r²SCAN run on RuPdAl2 (space group P4/mmm, tetragonal) finished: CIELAB lightness = 75, CIE a* = 1, colour coordinate b* = 9, CIELAB chroma = 9
r²SCAN run on Sc2AlSi (space group Amm2) finished: CIELAB lightness = 73, CIE a* = 0.00, colour coordinate b* = 1, CIELAB chroma = 1
r²SCAN run on CuAg12Au3 (space group P4/mmm, tetragonal) finished: CIELAB lightness = 96, CIE a* = -2, colour coordinate b* = 20, CIELAB chroma = 20
r²SCAN run on YCu6Ge2 (space group P4/mmm) finished: CIELAB lightness = 80, CIE a* = 3, colour coordinate b* = 6, CIELAB chroma = 7
r²SCAN run on SrPdGa2Ge (space group Imm2, orthorhombic) finished: CIELAB lightness = 78, CIE a* = 0.00, colour coordinate b* = -1, CIELAB chroma = 1
r²SCAN run on Mg8Au3Sn2 (space group Cmmm, orthorhombic) finished: CIELAB lightness = 77, CIE a* = 5, colour coordinate b* = -6, CIELAB chroma = 8
r²SCAN run on BaLaMg2Ru (space group P4/mmm, tetragonal) finished: CIELAB lightness = 73, CIE a* = -3, colour coordinate b* = 3, CIELAB chroma = 5
r²SCAN run on Hf4RuIr3 (space group I4/mmm, tetragonal) finished: CIELAB lightness = 73, CIE a* = 3, colour coordinate b* = 4, CIELAB chroma = 5
r²SCAN run on MgZn2Al (space group P4/mmm, tetragonal) finished: CIELAB lightness = 94, CIE a* = -1, colour coordinate b* = -1, CIELAB chroma = 1
r²SCAN run on TaVW14 (space group Cmmm, orthorhombic) finished: CIELAB lightness = 79, CIE a* = 1, colour coordinate b* = 3, CIELAB chroma = 3
r²SCAN run on ordered Hf0.8Ti0.2Rh (space group P4/mmm, tetragonal) finished: CIELAB lightness = 67, CIE a* = 11, colour coordinate b* = 2, CIELAB chroma = 11
r2SCAN+rVV10 run on LaSbTe (space group I4/mmm, tetragonal) finished: CIELAB lightness = 60, CIE a* = -2, colour coordinate b* = -9, CIELAB chroma = 10
r²SCAN run on Ca2Ir3PtGa4 (space group P-4m2, tetragonal) finished: CIELAB lightness = 82, CIE a* = -1, colour coordinate b* = 3, CIELAB chroma = 3
r²SCAN run on La2Ag3Zn (space group Pmm2, orthorhombic) finished: CIELAB lightness = 84, CIE a* = 4, colour coordinate b* = 9, CIELAB chroma = 10
r²SCAN run on LaRh2B2 (space group Fddd, orthorhombic) finished: CIELAB lightness = 73, CIE a* = -4, colour coordinate b* = -3, CIELAB chroma = 5
r²SCAN run on LaScRh (space group P4/nmm, tetragonal) finished: CIELAB lightness = 76, CIE a* = -6, colour coordinate b* = 3, CIELAB chroma = 7
r²SCAN run on YPdAuSn (space group F-43m) finished: CIELAB lightness = 81, CIE a* = 8, colour coordinate b* = 20, CIELAB chroma = 21
r²SCAN run on RuSbTe (space group Pmn2_1, orthorhombic) finished: CIELAB lightness = 72, CIE a* = -1, colour coordinate b* = -5, CIELAB chroma = 5
r²SCAN run on Ca2Zn4AlGe3 (space group P-4m2, tetragonal) finished: CIELAB lightness = 76, CIE a* = 1, colour coordinate b* = -6, CIELAB chroma = 6
r²SCAN run on Cu2Au2Sb (space group P4/mbm) finished: CIELAB lightness = 85, CIE a* = 4, colour coordinate b* = 2, CIELAB chroma = 4
r2SCAN+U run on RaLa2Mn2O7 (space group I4/mmm, tetragonal) finished: CIELAB lightness = 36, CIE a* = 6, colour coordinate b* = -3, CIELAB chroma = 7
r²SCAN run on Mn4Ir2GaSi (space group P-4m2, tetragonal) finished: CIELAB lightness = 76, CIE a* = 2, colour coordinate b* = -4, CIELAB chroma = 4
r²SCAN run on CaPdSb (space group P-6m2, hexagonal) finished: CIELAB lightness = 72, CIE a* = -10, colour coordinate b* = -8, CIELAB chroma = 12
r²SCAN run on Sc6GaS5 (space group C2/m, monoclinic) finished: CIELAB lightness = 73, CIE a* = -3, colour coordinate b* = 7, CIELAB chroma = 8
r²SCAN run on HfZrCu4Al2 (space group P-6m2) finished: CIELAB lightness = 77, CIE a* = -2, colour coordinate b* = 1, CIELAB chroma = 2
r²SCAN run on Mo5Ge3 (space group I4/mcm) finished: CIELAB lightness = 80, CIE a* = -1, colour coordinate b* = -1, CIELAB chroma = 1
r²SCAN run on Y2VZnN (space group P4/mmm, tetragonal) finished: CIELAB lightness = 77, CIE a* = 3, colour coordinate b* = 4, CIELAB chroma = 5
r²SCAN run on SrPd4Ag8 (space group I4/mmm) finished: CIELAB lightness = 78, CIE a* = 3, colour coordinate b* = 5, CIELAB chroma = 5
r2SCAN+rVV10 run on HfTe3 (space group Cmcm, orthorhombic) finished: CIELAB lightness = 67, CIE a* = 0.00, colour coordinate b* = 7, CIELAB chroma = 7
r²SCAN run on V7Ga3H2 (space group Cmmm, orthorhombic) finished: CIELAB lightness = 80, CIE a* = 1, colour coordinate b* = 2, CIELAB chroma = 2
r²SCAN run on Sc2Rh4Ir2B (space group I4/mmm, tetragonal) finished: CIELAB lightness = 75, CIE a* = -1, colour coordinate b* = -7, CIELAB chroma = 7
r²SCAN run on Pd5Cu4Au4 (space group I4/m, tetragonal) finished: CIELAB lightness = 82, CIE a* = 1, colour coordinate b* = 5, CIELAB chroma = 5